{"formula": "Nb3Rh7 intermetallic", "sg": "C2/m, no. 12", "xc": "r2SCAN", "density ρ [g/cm3]": 11.22, "energy relative to competing phases [meV atom⁻¹]": 16, "atomization energy per atom [eV per atom]": 6.28, "electronic DOS g(E_F) [per eV per atom]": 0.69}
{"formula": "CaSnSiO5", "sg": "C2/c", "xc": "r2SCAN", "ΔE_f [eV per atom]": -2.75}